tetragonal AcOAt (space group P4/nmm); r2SCAN+rVV10; distance to the next valence band 0.00 eV
tetragonal Ag2RuF6 (space group P4_2/mnm); r2SCAN; gap slope with pressure -24.7 meV/GPa; computed gap slope with log volume 1.23 eV; computed least direct gap slope with log volume 1.40 eV; log moment slope with log volume 0.02; hydrostatic bulk modulus 49.9 GPa
AmS2O9 (space group P-1); r2SCAN shifted to the HSE06 gap; refractive index at long wavelengths 1.77; electronic permittivity 3.12; refractive index at 589 nm 1.83; birefringence at long wavelengths 0.182; birefringence at 589 nm 0.161; Abbe number 10
orthorhombic Ca3NiSi2 (space group Pnma); r2SCAN; mean Bader charge (Ca) 1.34 e; mean Bader charge (Ni) -0.93 e; mean Bader charge (Si) -1.55 e
tetragonal La2Ni4RhSi3 (space group P-4m2); r2SCAN; permittivity at 633 nm (ε1) -6.1; permittivity at 633 nm (ε2) 16
triclinic Co2Fe3P6TeO24 (space group P1); r2SCAN+U; electrons per atom (filled shells, Co 3d) 7.1; band centre from the valence band top (filled shells, Co 3d) -3.23 eV; electrons per atom (filled shells, Fe 3d) 5.6; band centre from the valence band top (filled shells, Fe 3d) -6.43 eV; electrons per atom (filled shells, P 3p) 1.0; band centre from the valence band top (filled shells, P 3p) -5.94 eV
tetragonal MnGa2 (space group P4/mmm); r2SCAN; permittivity at 633 nm (ε1) 12; permittivity at 633 nm (ε2) 12
CaZnCl4 (space group I41/a); r2SCAN shifted to the HSE06 gap; refractive index at 589 nm (across c) 1.82; refractive index at 589 nm (along c) 1.79
hexagonal Ti4C3As (space group P6_3/mmc); r2SCAN; mean interband ε2 from 800 to 2500 nm 37
rhombohedral CdZn3Al8S16 (space group R3m); r2SCAN; formation energy -1.2 eV per atom
rhombohedral MgSc2HfS6 (space group R3); r2SCAN; distance to the next valence band 0.01 eV
tetragonal NaAcMo2O8 (space group I-4); r2SCAN; volume 15 Å³ per atom
monoclinic Ge2SbTe4 (space group C2/m); r2SCAN+rVV10; elastic constant (C44) 17.5 GPa; elastic constant (C55) 22.6 GPa; elastic constant (C66) 19.2 GPa; elastic constant (C15) 0.8 GPa; elastic constant (C25) -0.2 GPa; elastic constant (C35) 10.2 GPa
Pd2Pt8Cu (space group C2/m); r2SCAN; plasma frequency 4.59 eV; rms Fermi velocity 3.23 ×10⁵ m/s; resistivity times mean free path 8.91 ×10⁻¹⁶ Ω m²; lowest plasma frequency 3.48 eV; highest plasma frequency 5.31 eV; resistivity times mean free path along best axis 7.48 ×10⁻¹⁶ Ω m²
tetragonal Ca2AgAu4Ge3 (space group P-4m2); r2SCAN; electrons per atom (filled shells, Ag 4d) 9.9; band centre from the Fermi level (filled shells, Ag 4d) -4.78 eV; electrons per atom (filled shells, Au 5d) 9.7; band centre from the Fermi level (filled shells, Au 5d) -5.09 eV; electrons per atom (filled shells, Ge 4s) 1.7; band centre from the Fermi level (filled shells, Ge 4s) -8.70 eV
cubic MnRuRhSb (space group F-43m); r2SCAN; sizes of spin moments (with spin-orbit coupling, Mn) 3.92 μB; sizes of spin moments (with spin-orbit coupling, Ru) 0.53 μB; sizes of spin moments (with spin-orbit coupling, Rh) 0.53 μB; net spin moment (with spin-orbit coupling) 5.01 μB per formula unit